According to WC, AuLaO₂ in #166 has a theoretical smallest direct gap of 2.571 eV.